First-principles data

formula, space group, method, minimum first-shell distance around Te [angstrom], first-shell Te bond distance (max.) [angstrom]
AsTe2, C2/m, rev-vdW-DF2, 2.669, 2.973
Cs2CaMn2Te4, C2/m, DFT (r2SCAN), 2.682, 2.795
V3Te2Se4, Cm, r²SCAN+D3(BJ), 2.548, 2.760
α-As2Te3, C2/m, HSE06+D3, 2.624, 3.294
HfPt2Se4Te2, Cm, r²SCAN+D3(BJ), 2.625, 2.912
Te2I, C2/m, HSE06+D3, 2.804, 3.079
HfZrSTeSe2, Pm, r²SCAN+D3(BJ), 2.888, 2.902
Hf2ZrSe4Te2, Cm, r²SCAN+D3(BJ), 2.869, 2.900